Simulation summary

Sn₅GeSe₆ (010) (C2/m) (6.2 Å film) was studied in WC, where its work function equals 4.19 eV.

ScCuSnSe₂Te (110) (Cmcm) (11.3 Å film) was studied in HSE06, where its electron affinity equals 4.21 eV.

Within r2SCAN, Sr substituting for K in RbKHgTe (F-43m) (1 in 8) (remark: doubtful: the moment doesn't fit the electron count, so bands are partly filled on this k-mesh) is found to have a net spin moment of the cell of 0.710 μB and a largest spin moment on one atom of 0.032 μB.

CsAuSe₃ (110) (C2/c) (11.0 Å film) was studied in HISS, where its theoretical smallest direct gap equals 2.684 eV.